First-principles data

When rhombohedral SrBaNCl (R3m) is calculated with HSE12s, the computed minimum vertical band gap is 2.496 eV.